Simulation summary

formula, space group, system, functional, remark, Bader charge of the Ge atom (defect charge +4) [e], Bader charge of the Ge atom (defect charge +3) [e], Bader charge of the Ge atom (defect charge 0) [e], Bader charge of the Ge atom (defect charge -1) [e], Bader charge of the Ge atom (defect charge -2) [e]
rhombohedral bismuth selenide, "R-3m, rhombohedral", "Ge-for-Se substitution, on the 6c site with 3 Bi neighbours at a mean 2.85 Å", r2SCAN+rVV10, this charge state isn't settled, 0.65, 0.61, 0.03, -0.11, -0.15